First-principles data

Compound; Symmetry; Method; Remark; Energy relative to the diamond cubic phase [meV atom⁻¹]
hexagonal diamond Si; P63/mmc; PBE; doubtful: it includes the strain energy of another functional's geometry; 11.57